DFT results

- Ni8CuSn2Sb (space group Cm), neutral Sb-on-Cu antisite, 48-atom cell, from the pure elements: HSE (remark: doubtful: it includes the strain energy of another functional's geometry) formation energy 1.0 eV